{"compound": "Ni single atom on freestanding graphene with a one-hexagon pore whose 6 edge atoms are singly passivated by H", "method": "HSE06+rVV10 on r²SCAN+rVV10 geometries", "remark": "not checked against measurements", "activation energy for penetration of the sheet from the site where it lands [eV]": 0.78}
{"compound": "bare W(110)", "system": "reaction Hf(NMe2)4 → Hf(NMe2)3* + NMe2* (Hf(NMe2)4 = tetrakis(dimethylamido)hafnium) at a full inhibitor layer of iodoethane (bound by EtI → C2H4* + I* + ½ H2; 2.7 per nm²), 1.48 nm² cell", "method": "rev-vdW-DF2//r²SCAN+rVV10", "remark": "not checked against measurements; the inhibitors move aside, over an unknown barrier", "reaction energy from the separated reactants to the adsorbed products [eV]": -0.39}
{"compound": "gaseous Ti(OtBu)⁻", "system": "triplet, anion of: (tert-butoxo)titanium", "method": "ωB97M-V//ωB97X-D3(BJ)", "remark": "the singlet is spin-contaminated, so the true gap is probably about twice this", "electronic energy of the singlet state with respect to the triplet state [eV]": 0.40}
{"compound": "dissociative electron ionisation of an isolated PtOF2 molecule giving neutral PtF2, O⁺ and 2 outgoing electrons", "method": "B2GP-PLYP-D3(BJ)//ωB97X-D3(BJ)", "remark": "not checked against measurements", "thermochemical reaction threshold ΔE(0 K) [eV]": 16.10}
{"compound": "self-trapped holes (a peroxide at charge +2) in amorphous In-Ga oxide (In:Ga = 1:2)", "system": "on atoms within a few Å of an O site at the top of the valence band, originally bonded to Ga at 1.80 Å, In at 2.13 Å, In at 2.20 Å, Fermi level at the conduction band minimum, against the perfect film", "method": "HISS", "remark": "a learned potential made the glass; not checked against measurements, and a related check on crystals missed; one site in one model", "formation energy in charge state +2 [eV]": 4.40}
{"compound": "gas-phase dissociative ionization e⁻ + TaCl5(PMe3) → TaCl5 + PMe3⁺ + 2 e⁻", "method": "B2GP-PLYP-D3(BJ)//ωB97X-D3(BJ)", "remark": "not checked against measurements", "thermochemical reaction threshold ΔE(0 K) [eV]": 9.28}
{"compound": "Ru(0001) surface with a 1/4 ML p(2×2) oxygen adlayer in hcp hollow sites", "system": "In atom (bonded to 3 Cl, and to 3 Ru of the surface) of intact adsorbed InCl3, coverage = 0.99/nm2", "method": "r²SCAN on r²SCAN+rVV10 geometries", "remark": "partly dissociated, with a bond stretched by over 18%; at best metastable, as a reacted form is lower", "net Bader charge of the indium atom in the ground state [e]": 1.16, "q_Bader(In) with the core hole (hole charge included) [e]": 1.27, "increase in the adsorbate's Bader electron population with the core hole (an overestimate of the charge transfer)": 0.87}
{"compound": "gas-phase reaction HfCpBr3 → HfCpBr2 + Br", "method": "a collision-limit estimate on ωB97M-V//PBE0-D3(BJ)", "remark": "not checked against measurements", "common logarithm of an upper bound on the high-pressure-limit rate constant in s⁻¹ at 200 °C": -28.3, "common logarithm of an upper bound on the high-pressure-limit rate constant in s⁻¹ at 300 °C": -20.4, "common logarithm of an upper bound on the high-pressure-limit rate constant in s⁻¹ at 400 °C": -14.9}